Compound	Symmetry	Theory	Elastic Debye temperature [K]
RbAuH2	#166	GGA-PBEsol	87.74
Al5N3PAs	#44	PET-OMAD-S (machine-learned potential)	559.9
Cs2Li4AsSb	#25	GGA-PBEsol	188.7
BaSnTe2	#166	GGA-PBEsol	185.7
ordered Ga0.25Al0.75As	#8	PET-OMAD-S (machine-learned potential)	342.9
La4GePTe2	#10	HSE06	259.4
ZrRu2In	Fm-3m	GGA-PBEsol	360.7
NbRuCo2	#123	r²SCAN	517.5
ZrTiNb2N4	Pmmm	GGA-PBEsol	703.9
CaLaCu4	#44	GGA-PBEsol	244.9
HfNbSn	#107	GGA-PBEsol	307.7
NaLiBe2P2	#164	GGA-PBEsol	613.9
Co2Ni2GaHg3	#69	MACE-MPA-0 (machine-learned potential)	220.3
FrNaHgS2	#119	GGA-PBEsol	162.7
BSiPN4	#146	GGA-PBEsol	850.1
ordered Sn0.2Ge0.8	#160	GGA-PBEsol	291.5